First-principles data

When Ag2HgSnTe4 (I-42m) (temperature: 300) is calculated with Boltzmann equation in the hybrid HSE06 (remark: k-mesh untested), the mean phonon thermal conductivity at 300 K from Boltzmann transport with the HSE06 hybrid functional is 1.18 W/m-K, the LTC in the most thermally resistive direction at 300 K from the phonon Boltzmann equation at the HSE06 level is 1.15 W/m-K and the max/min LTC anisotropy at 300 K (DFT-HSE06 + BTE) is 1.04.

We ran Boltzmann equation in the hybrid HSE06 on GeMoO4 (Cmmm) (temperature: 300) and found that its mean relative phonon linewidth at 300 K (BTE, HSE06) is 1.30 % and its κC/(κP + κC) at 300 K (phonon BTE, HSE06) is 2.45 %.

When the (11-20) surface of Hf6CoBi2 (P-62m) (no spin) is calculated with DFT (r2SCAN), the surface energy is 1.44 J/m².

We ran DFT (r2SCAN) on Sc4S3 (Cmmm) and found that its lowest principal value of ρe-ph at 300 K from r2SCAN with any correction for spin-orbit interaction is 38.43 μΩ-cm.